Simulation summary

r²SCAN+rVV10 run on O₈PbTi₃ [P4̄2₁m] finished: calculated E_gap = 1.8 eV